ZrSiTe [P4/nmm, No. 129], sheet, N = 2 layers by r2SCAN+D3(BJ) -> average nearest-neighbor distance 2.777 Å, out-of-plane distance between the outermost atoms 16.91 Å, average interlayer distance d 9.882 Å
Mg₂CdZn₃Se₆ [P3m1, No. 156], neutral vacancy on the magnesium sublattice (site 1 of 2), 36 atoms per supercell by GGA-PBEsol -> mean outward relaxation of the nearest neighbours around the defect -0.207 Å, maximum atomic displacement in the host lattice 0.228 Å